Computed values

NaGaTe2 (Cccm, #66) by DFT (PBEsol) (remark: doubtful: the gap is so narrow that the bands may be inverted) => directionally averaged hole effective mass (harmonic mean) 0.679 m0
SrS (Pm-3m, #221), under 4.5 GPa pressure by DFT (PBEsol) => directionally averaged hole effective mass (harmonic mean) 0.378 m0